[DFT (r2SCAN)] cubic cadmium(II) oxide (#225), (001) slab, 7.1 Å film: average distance from each atom to its closest neighbor = 2.355 angstrom, film thickness t from the outermost nuclear positions = 4.736 angstrom, minimum distance between any two atoms = 2.348 angstrom
[DFT (r2SCAN)] tetragonal CoNi₅Cu₄ (#123), (110) slab, 5.2 Å film: average distance from each atom to its closest neighbor = 2.443 angstrom, film thickness t from the outermost nuclear positions = 3.514 angstrom, minimum distance between any two atoms = 2.405 angstrom
[DFT (PBEsol)] Mn3Pt (Pm-3m), (311) surface, 4.3 Å film (remark: doubtful): average distance from each atom to its closest neighbor = 2.385 angstrom, film thickness t from the outermost nuclear positions = 3.484 angstrom, minimum distance between any two atoms = 2.247 angstrom
[hybrid DFT (HSE06)] rhombohedral Sr₂CuO₂Br (#166), (11-20) slab, 8.0 Å film: average distance from each atom to its closest neighbor = 2.187 angstrom, film thickness t from the outermost nuclear positions = 6.482 angstrom, minimum distance between any two atoms = 1.791 angstrom
[DFT (r2SCAN)] tetragonal CoNi₄Si₁₀ (#87), (101) slab, 9.1 Å film: average distance from each atom to its closest neighbor = 2.273 angstrom, film thickness t from the outermost nuclear positions = 8.426 angstrom, minimum distance between any two atoms = 2.205 angstrom
[HSE06+D3] trigonal vanadium(III) chloride (#162), free-standing 2D crystal, 1 layer: average distance from each atom to its closest neighbor = 2.382 angstrom, vertical distance between the top and bottom atoms = 2.685 angstrom, lattice parameter along the a axis = 6.066 angstrom
[DFT (r2SCAN)] tetragonal tin arsenide (#107), (100) slab, 5.9 Å film: average distance from each atom to its closest neighbor = 2.672 angstrom, film thickness t from the outermost nuclear positions = 3.779 angstrom, minimum distance between any two atoms = 2.656 angstrom
[DFT (PBEsol)] SrMg₂PtGa, (100) thin film, about 9 Å thick, with Si for the outermost Ga: average distance from each atom to its closest neighbor = 2.662 angstrom, vertical distance between the top and bottom atoms = 6.560 angstrom, nearest-neighbor distance between a substituted site and the rest of the film = 2.316 angstrom
[DFT (r2SCAN)] tetragonal FeCoNi₃ (#107), (110) slab, 6.9 Å film: average distance from each atom to its closest neighbor = 2.413 angstrom, film thickness t from the outermost nuclear positions = 5.405 angstrom, minimum distance between any two atoms = 2.403 angstrom
[DFT (PBEsol)] TiAuAl, (11-20) thin film, about 9 Å thick, with Ga for the outermost Al: average distance from each atom to its closest neighbor = 2.650 angstrom, vertical distance between the top and bottom atoms = 6.978 angstrom, nearest-neighbor distance between a substituted site and the rest of the film = 2.685 angstrom
[DFT (r2SCAN)] MgLaNi2Si2 (P-3m1), (11-20) surface, 8.2 Å film: average distance from each atom to its closest neighbor = 2.465 angstrom, film thickness t from the outermost nuclear positions = 6.529 angstrom, minimum distance between any two atoms = 2.243 angstrom
[DFT (r2SCAN)] monoclinic CoVO₄ (#12), (001) slab, 5.9 Å film: average distance from each atom to its closest neighbor = 1.763 angstrom, film thickness t from the outermost nuclear positions = 4.635 angstrom, minimum distance between any two atoms = 1.621 angstrom
[DFT (r2SCAN)] monoclinic Au₆Ag₂In (#12), (100) slab, 8.7 Å film: average distance from each atom to its closest neighbor = 2.802 angstrom, film thickness t from the outermost nuclear positions = 7.210 angstrom, minimum distance between any two atoms = 2.761 angstrom
[hybrid DFT (HSE06)] monoclinic Ta₂SnO₆ (#12), (110) slab, 14.1 Å film: average distance from each atom to its closest neighbor = 1.899 angstrom, film thickness t from the outermost nuclear positions = 12.68 angstrom, minimum distance between any two atoms = 1.817 angstrom
[DFT (r2SCAN)] orthorhombic Ba₂PtAuAl₄ (#38), (010) slab, 10.7 Å film: average distance from each atom to its closest neighbor = 2.719 angstrom, film thickness t from the outermost nuclear positions = 8.759 angstrom, minimum distance between any two atoms = 2.470 angstrom
[DFT (r2SCAN)] tetragonal WVO₄ (#113), (100) slab, 9.4 Å film: average distance from each atom to its closest neighbor = 1.888 angstrom, film thickness t from the outermost nuclear positions = 9.623 angstrom, minimum distance between any two atoms = 1.821 angstrom